MnFeNi6 (P4/mmm) by LDA => total magnetic moment per atom 1.19 μB/atom
MgLu2O4 (I4/mmm, no. 139) by LDA (remark: doubtful) => harmonic average of the effective mass of holes over crystal directions 1.293 m_0
GaSe, sheet by PBEsol (remark: without LO-TO splitting) => highest phonon wavenumber at q = 0 (without LO–TO splitting) 312 1/cm
Sr2Ni2Si3 (Cmcm, no. 63) by PBE => total magnetic moment per atom 0.00 μB/atom